First-principles data

We ran DFT (r2SCAN) on an O atom (bonded to 2 In, 1 Ga and 1 Zn; 3.17 Å from the defect) at an O vacancy holding one H (charge -1; as H on metal; the missing O was bonded to 3 In; nearest metals In at 1.6 Å, In at 2.1 Å, In at 2.2 Å, Ga at 2.9 Å and Ga at 3.5 Å) in a-InGaZnO4 model prepared by cooling at 3 K/ps (remark: such values missed their lab check; a learned potential made the glass; metals trap two of the electrons, and in HSE06 such forms are almost never as stable as charge +1; the sign means little, as η is near 1) and found that its nuclear quadrupole coupling constant C_Q of ¹⁷O is -1.51 MHz and its EFG asymmetry parameter η is 0.92.